We ran HSE06+BSE on SrCdWMoO₈ [#82] and found that its exciton binding energy (lowest direct state) is 0.751 eV and its refractive index at 589 nm including excitonic effects is 2.112.